DFT results

* rutile TiO2 supercell (16 formula units) with 1 Al and 1 P substituting for Ti atoms, lowest arrangement found, stress-free, space group P1, the ideal rutile cell's axes a ≤ b, single domain at 0 K and fixed strain: LDA (remark: the same calculation in r2SCAN+rVV10 missed its lab check; the rutile cell can't hold a distortion that may lower it; the cell is polar, so this may be a frozen ferroelectric's response; undoped rutile TiO2 comes out much too soft) min. principal dielectric constant (static) 80.3, median eigenvalue of the static permittivity tensor εs 97.8, static dielectric constant εs (largest principal component) 139